Calculated properties

Within r2SCAN+SOC, Lu1 Y4 in I4/m is found to have a volume per atom of 32 A^3/atom.
K2SrCd2S4 in C2/m was studied in SG4, where its volume per atom equals 27 A^3/atom.